Computed values

A V_P× center in Cu₇P (space group Fm3̄m, no. 225) (32-atom cell) was studied in HSEsol, where its density of states within about 0.4 eV of the Fermi level equals 0.228 states/eV per atom. Within HISS, a V_Ti× center in Bi₂RhTi₄ (space group C2/c, no. 15) (28-atom cell) (remark: doubtful: the average over energy may be far from the value at the Fermi level itself, and can even change the other way) is found to have a density of states within about 0.4 eV of the Fermi level of 0.539 states/eV per atom.